Calculated properties

| Crystal | Case | Theory | Remark | Initial-state As 3d binding-energy shift (relative to the mean line inside the GaAs) [eV] |
|---|---|---|---|---|
| Al2O3 on As-terminated GaAs(001) | model's only As atom bonded to two Al and two Ga in the GaAs in a stack | PBEsol on HSE06 geometries | atoms' shifts narrowly missed their lab check; one small model of the interface | 0.01 |